Calculated properties

a calculation of effective masses (r²SCAN on HSE06's structure, without spin-orbit coupling) gives orthorhombic AgZnGaTe3 in No. 20 a splitting between the spin-up and spin-down valence band maxima of 0.00 eV.